Simulation summary

* the reaction CCHCHCHC* → CCHCCHC* + H* on Ru(0001): rev-vdW-DF2 (remark: this method missed its lab check) energy barrier for the surface reaction from the adsorbed initial state 1.16 eV
* monoclinic HfO2 [P21/c], C on Hf's site, neutral, C relaxed off the site, like an interstitial beside a vacancy: r²SCAN on-site spring constant k_min of carbon in the most compliant direction 23.5 eV/Å², intermediate principal value of the onsite force-constant tensor Φ_ii of the carbon atom 62.4 eV/Å², on-site force constant of C along the stiffest direction 78.0 eV/Å²
* nitrogen substituting for oxygen in amorphous indium zinc oxide with In:Zn = 1:3, at an O site originally bonded to Zn at 1.97 Å, Zn at 1.99 Å, Zn at 2.06 Å, In at 2.22 Å: DD-PBE0 (remark: a learned potential made the glass; not checked against measurements, and a related check on crystals missed; a single hole may be bound too weakly; one site in one model) effective correlation energy U -0.25 eV
* greenockite (CdS), Y_Cd defect: HSE06 + a hydrogenic model with r2SCAN's band mass (remark: this method missed its lab check) ε(0/+1) − E_v 2.20 eV, E_c − ε(0/+1) 0.03 eV
* Ru_Al at the Σ7 (321)[-111] STGB in CsCl-type RuAl, 3.0 solute atoms per nm²: PBEsol + Landauer transport (remark: the same calculation in r2SCAN missed its lab check on pure metals' clean boundaries; may not be converged) excess specific resistance relative to the clean boundary 0.21 fΩ m², ASR (area-specific resistance) 1.28 fΩ m², average probability of electron reflection 63.7 %, Landauer conductance per unit cross-sectional area 0.4966 ×10¹⁵ S/m²
* amorphous HfO2 on amorphous Al2O3, Hf atom (bonded to 5 O at 2.02 to 2.46 Å and 1 Hf at 3.43 Å; 1.7 Å from the defect's centre; 4.4 Å into the amorphous HfO2 from the interface) at an O vacancy (charge 0; 3.1 Å into the amorphous HfO2 from the interface) in a stack: HSE06 ΔSCF (remark: atoms' shifts narrowly missed their lab check; one small model of the interface; the frozen core made Hf's shifts 21% too large in test molecules) ΔBE(Hf 4f) vs. the interior mean of defect-free amorphous HfO2 -0.52 eV
* the reaction SiH3SiH* → SiH3* + SiH* on Si-terminated hexagonal MoSi2(10-11): rev-vdW-DF2 (remark: an earlier saddle may be higher) r‡(Si–Si), breaking bond 3.05 Å, absolute value of the transition-state imaginary frequency, frozen slab 79 cm⁻¹, Bader charge on the adsorbate in the transition state (net) 0.00 e, zero-point energy correction to the forward activation energy 0.01 eV
* V–Re pair (neutral atoms, isolated), lowest electronic state found, positive if the Re end is positive: scalar-relativistic r2SCAN dipole moment μ at an interatomic distance of 1.3 Å -2.96 D, dipole moment μ at an interatomic distance of 1.4 Å -2.85 D, dipole moment μ at an interatomic distance of 1.5 Å -2.76 D, dipole moment μ at an interatomic distance of 1.6 Å -2.71 D, dipole moment μ at an interatomic distance of 1.8 Å -2.49 D
* fluorine at the coincidence-lattice interface of molybdenum (110) with the (0001) face of β-phase Si3N4, one solute atom per 1.05 nm², matched at 15:2 surface cells, rotated by 19.5°, Si3N4 strained by 3.6% and 1.5%: r²SCAN (remark: not checked against measurements; an idealized interface, with no sites tried inside the Si3N4; a lower, rearranged form isn't counted; the fracture surfaces are metastable; includes a transfer of charge that parted faces wouldn't have) free-surface segregation energy of a solute from a substitutional site in bulk Mo to the Si3N4 fracture surface (negative if bound) -6.53 eV
* one Fe atom on free-standing monolayer 1H-TaS2 with O in place of one S of the upper face, where it lands from below: rev-vdW-DF2 (remark: the same calculation in r2SCAN+rVV10 missed its lab check) z (mid-plane of the sheet = 0) -2.01 Å
* reaction 4 Al3Ti(s) + TiCpCl3(g) → AlCl3(s) + 5 TiC(s) + 11 Al(s) + 5/2 H2(g): r2SCAN+rVV10//rev-vdW-DF2 (remark: this method missed its lab check, putting depositions too far uphill) ΔE_el for the reaction -3.48 eV, reaction free energy at 200 °C with each gas at 1 bar -4.70 eV, reaction free energy at 300 °C with each gas at 1 bar -4.83 eV, reaction free energy at 400 °C with each gas at 1 bar -4.95 eV
* wurtzite Al0.67Sc0.33N with B on 16.7% of the cation sites, (0001) film at +1% biaxial strain, one quasi-random Al24Sc16B8N48 cell, lowest unconstrained path found for polarization reversal in 48 formula units: HSE06 on r2SCAN+rVV10 geometries (remark: not checked against measurements) polarization reversal barrier 78.1 meV per formula unit
* reaction Rh(cod)(Cp)* → Rh(cyclo[CH2CH2CHCHCH2CHCHCH])(Cp)* + H* on Rh(111) precovered with 5.1 O per nm², 1.57 nm² cell, cod: 1,5-cyclooctadiene: RPBE//rev-vdW-DF2 (remark: any barrier to entering the layer is left out) apparent activation barrier, referenced to the gas-phase reactant 0.77 eV
* sublimation reaction 1/2 In2I6(s) = InI3(g), molecular crystal, space group P21/c, 2 formula units per primitive cell, hypothetical packing copied from the Ga analogue: PBE0-D4//rev-vdW-DF2 (remark: the same calculation in rev-vdW-DF2 missed its lab check on differences between like compounds; the real compound may be bridged, and far less volatile) static-lattice sublimation energy 131.7 kJ mol⁻¹, latent heat of sublimation at 298 K 126.8 kJ mol⁻¹
* InGaZnO4 [P2/m], Si on Ga's site next to Zn on Ga's site, with its cations ordered, in its lowest form at each charge: DD-r2SCAN (remark: not checked against measurements) relaxation volume at charge +1, Fermi level at the top of the valence band 3.5 Å^3, relaxation volume for q = +1, E_F at the CBM 7.2 Å^3
* aqueous [Ru(C5H7O2)(OH)(H2O)3]⁺, octahedral, doublet, ligand bound by 2 carbonyl O; ligand, in any protonation state: acetylacetonate: B3LYP-D4/C-PCM with no outer waters length of the O–H bond to the most positive H atom 0.973 Å, zero-point vibrational energy 531.8 kJ mol⁻¹, ligancy of Ru 6
* appearance of Mo⁺ from gas-phase MoBr under electron impact (co-products: Br + 2 e⁻): r2SCAN-D4//ωB97X-D3(BJ) (remark: not checked against measurements; includes a large, rough spin-orbit shift) thermodynamic threshold (T = 0 K) 10.69 eV
* Ir(111) with a quarter monolayer of O adsorbed at fcc hollows in a (2×2) pattern, Cl atom (bonded to Ta; Cl-Ta 2.28 Å; one of 2 alike) of intact adsorbed TaCl5, coverage 0.98 per nm²: PBEsol ΔSCF on r2SCAN+rVV10 geometries (remark: its lab check passed, but had no case like this; at best metastable, as a reacted form is lower; a bond of the surface opens) Fermi-referenced Cl 2p3/2 XPS binding energy calibrated to a single measured peak 198.23 eV
* α-quartz SiO2, Li_i-V_Si pair, charge -2, spin 1/2, about C1 symmetry, nucleus: O with 2 Si at 1.61 to 1.64 Å, 2.62 Å from the atom with the most spin: PBEsol on HSE06 geometries (remark: HSE06, which gave the structure, may spread the hole too far) ¹⁷O isotropic hyperfine coupling constant -13.4 MHz, anisotropic part b of the ¹⁷O hyperfine interaction (A∥ = a_iso + 2b) -2.88 MHz, ¹⁷O quadrupolar coupling constant C_Q -5.22 MHz, spin-up minus spin-down electron count in the atom's Voronoi cell 0.018 electrons
* wz-Ga0.75Sc0.25N with a cation-site Al concentration of 50%, stress-free, one quasi-random Al24Sc12Ga12N48 cell, uniform polarization reversal through the layered hexagonal structure: r²SCAN (remark: not checked against measurements) polarization reversal barrier 183.2 meV per formula unit, relative energy of the reversed state (initial state = 0, dopants not redistributed) 2.8 meV per formula unit
* otherwise H-covered Si(001)-2×1 with unrebonded SB steps, reaction SiH3CH3(g) → SiH3* + CH3* (dissociative adsorption) at two neighbouring atoms of a step's edge (bare Si and bare Si), 4.73 nm² cell: r2SCAN+rVV10 (remark: not checked against measurements) E_ads before reaction (negative = bound) -0.27 eV, reaction energy with the separated reactants as the zero of energy, to the product -2.23 eV
* epitaxial Pt monolayer with the in-plane lattice constant of its W(110) substrate: r2SCAN+rVV10 (remark: the added element's arrangement is assumed) vacuum work function 4.88 eV
* C2H6_ad → C2H5_ad + H_ad on TiSi2(021) (C49 phase, Si termination, axes b > c > a): RPBE//rev-vdW-DF2 energy barrier for the surface reaction from the adsorbed initial state 1.80 eV, apparent activation barrier, referenced to the gas-phase reactant 1.90 eV
* reactant complex of the gas-phase abstraction Ir(MeCp)(chd) + OH → Ir(cyclo[CH2CHCHCHCHCH])(MeCp) + H2O, doublet; chd: 1,3-cyclohexadiene: PW6B95-D3(BJ)//ωB97X-D3(BJ) (remark: not checked against measurements) relative enthalpy at 298 K (vs. separated reactants) -127.2 kJ mol⁻¹
* bixbyite In2O3 [Ia-3], vacancy of In, charge +1, spin 1, on the In site with 6 O at a mean 2.19 Å, about C1 symmetry, nucleus: In with 6 O at 2.13 to 2.20 Å, 2.17 Å from the atom with the most spin: DD-PBE0 on HSE06 geometries (remark: a lower, rearranged state exists; the state is in doubt; the isotropic part lacks core polarization) isotropic hyperfine coupling constant a_iso for ¹¹⁵In -59.5 MHz, b(¹¹⁵In) (A∥ = a + 2b) 0.47 MHz
* amorphous indium gallium zinc oxide with an atomic ratio of In:Ga:Zn = 2:2:1, In atom (bonded to 6 O at 2.13 to 2.27 Å), defect-free, quenched sample 7: LAK on r2SCAN geometries (remark: such values missed their lab check, which had only other elements; a learned potential made the glass) ¹¹⁵In nuclear quadrupole coupling constant (C_Q) 164 MHz
* perovskite (SrTiO3)_8 cell with 1 Sr missing and Nb occupying 2 of the Ti positions, lowest arrangement found, stress-free, space group P2: r2SCAN+rVV10 (remark: not checked against measurements) effective co-ordination number of niobium 5.9, largest niobium shift from the ideal position 0.10 Å, mean bond distance around Ti 1.947 Å, smallest nearest-neighbor distance around Ti 1.835 Å, effective co-ordination number of titanium 5.8, largest titanium shift from the ideal position 0.16 Å
* borophosphosilicate glass with three B and two P to 14 Si (modelled as Si28B6P4O75), reaction B-O + NH3 → B-NH2 + H-O of one molecule with one B-O bond, at one 1.37 Å bond picked for a low transition state, with the attacked B bonded to 3 O, and the leaving O to 1 B and 1 Si at an angle of 144° to the bond, with the molecule beside it, before it reacts: r2SCAN+rVV10 (remark: the glass is a bond-switching model) Bader charge on B at the site of attack 2.43 e, q_Bader(leaving O) -1.62 e, net atomic charge of the molecule's N from Bader analysis -1.36 e, QTAIM charge of the transferred H atom 0.48 e
* wurtzite GaN [P63mc], Ti on Ga's site, charge +1, atom: Ga with 4 N at 1.94 to 1.99 Å, 3.2 Å from the defect: HSE06 ΔSCF on r2SCAN geometries (remark: such values missed their lab check, which had only other elements) Ga 2p core-level binding energy shift from the defect-free crystal 0.49 eV
* reactant-side complex (gas-phase protolysis, SiHCl3 + (CH3)2NNH2 → SiHCl2NHN(CH3)2 + HCl), singlet: ωB97X-D3(BJ) S_rel (298 K, 1 bar, separated reactants as zero) -173.4 J/(mol K), Hirshfeld partial charge summed over the first reactant's atoms -0.17 e
* gas-phase dissociative ionization e⁻ + Ir(acac)(chd) → Ir(acac) + chd⁺ + 2 e⁻, acac: acetylacetonato, chd: 1,3-cyclohexadiene: ωB97M-V//ωB97X-D3(BJ) (remark: not checked against measurements) thermodynamic threshold (T = 0 K) 12.15 eV
* gaseous MgF(NH2)⁺, doublet, cation of: amidofluoromagnesium: ωB97X-D3(BJ) r(Mg-F) 1.720 Å, r(Mg-N) 2.087 Å, F–Mg–N angle 179 °